1. SrAl4 in I4/mmm, (100) surface, 8.9 Å film: MACE-MPA-0 (machine-learned potential) surface energy 0.85 J/m2
2. Au3Cu in Pm-3m, (111) surface, 9.2 Å film: RPBE (remark: doubtful: it includes the strain energy of another functional's geometry) surface energy 0.46 J/m2
3. trigonal IrPd3 in No. 164, (10-10)-oriented surface, film 4.7 angstroms in thickness: DFT-PBEsol (remark: doubtful: it includes the strain energy of another functional's geometry) surface energy 1.84 J/m2
4. trigonal Rb2PdC2 in No. 164, (11-20)-oriented surface, film 10.7 angstroms in thickness: DFT-PBEsol surface energy 0.31 J/m2
5. orthorhombic ZrTiN2 in No. 59, (010)-oriented surface, film 8.8 angstroms in thickness: RPBE (remark: doubtful: it includes the strain energy of another functional's geometry) surface energy 1.00 J/m2
6. rutile GeO2, (100)-oriented surface, film 4.5 angstroms in thickness: PBE+D3(BJ) (remark: doubtful: it includes the strain energy of another functional's geometry) surface energy 1.08 J/m2
7. Ti3Cr3S in Cm, (010) surface, 7.6 Å film: DFT-PBE (remark: doubtful: it includes the strain energy of another functional's geometry) surface energy 1.66 J/m2
8. hexagonal Mg3ZnS4 in No. 187, (11-20)-oriented surface, film 10.6 angstroms in thickness: PBE+D3(BJ) (remark: doubtful: it includes the strain energy of another functional's geometry) surface energy 0.74 J/m2
9. orthorhombic Ga3AsSb2 in No. 44, (010)-oriented surface, film 12.9 angstroms in thickness: PBEsol+D3(BJ) (remark: doubtful: it includes the strain energy of another functional's geometry) surface energy 0.82 J/m2
10. orthorhombic Be3ZnO4 in No. 38, (010)-oriented surface, film 6.8 angstroms in thickness: MACE-MPA-0 (machine-learned potential) surface energy 2.62 J/m2
11. orthorhombic Pt5NiSi3 in No. 38, (010)-oriented surface, film 16.9 angstroms in thickness: DFT-PBE (remark: doubtful: it includes the strain energy of another functional's geometry) surface energy 1.45 J/m2
12. monoclinic TiIrSi2 in No. 11, (001)-oriented surface, film 6.0 angstroms in thickness: PET-OMat-S (machine-learned potential) surface energy 1.82 J/m2
13. trigonal Sc2O3 in No. 164, (0001)-oriented surface, film 16.7 angstroms in thickness: rigid-ion Morse (force field) surface energy 0.53 J/m2
14. orthorhombic TiNiSi2 in No. 31, (100)-oriented surface, film 9.5 angstroms in thickness: SevenNet-l3i5 (machine-learned potential) surface energy 1.28 J/m2
15. trigonal CrMnTe2 in No. 164, (11-20)-oriented surface, film 8.2 angstroms in thickness: DFT (LDA) (remark: doubtful: it includes the strain energy of another functional's geometry) surface energy 0.77 J/m2
16. Cu3Au-type LiAu3, (111)-oriented surface, film 6.9 angstroms in thickness: DFT-PBEsol surface energy 0.98 J/m2
17. monoclinic SnPbSi3CGe4 in No. 8, (010)-oriented surface, film 7.8 angstroms in thickness: PET-OMat-S (machine-learned potential) surface energy 0.51 J/m2
18. tetragonal CaC2 in No. 139, (001)-oriented surface, film 12.7 angstroms in thickness: PET-OMat-S (machine-learned potential) surface energy 0.65 J/m2
19. Ge3SSeTe in P3m1, (11-20) surface, 9.9 Å film: PET-OMAD-S (machine-learned potential) surface energy 0.41 J/m2
20. FeB-type TiSi in Pnma, (100) surface, 6.5 Å film: PBE+D2 (remark: doubtful: it includes the strain energy of another functional's geometry) surface energy 2.77 J/m2
21. tetragonal InTe, (101)-oriented surface, film 8.3 angstroms in thickness: DFT (LDA) (remark: doubtful: it includes the strain energy of another functional's geometry) surface energy 0.48 J/m2
22. trigonal Rh3Si2 in No. 164, (0001)-oriented surface, film 20.2 angstroms in thickness: optB88-vdW (remark: doubtful: it includes the strain energy of another functional's geometry) surface energy 1.89 J/m2
23. orthorhombic ZrTiSi2 in No. 31, (100)-oriented surface, film 7.5 angstroms in thickness: DFT (LDA) (remark: doubtful: it includes the strain energy of another functional's geometry) surface energy 2.16 J/m2
24. tetragonal TiRuNiAl in No. 99, (110)-oriented surface, film 8.6 angstroms in thickness: DFT-r2SCAN (remark: doubtful: it includes the strain energy of another functional's geometry) surface energy 2.04 J/m2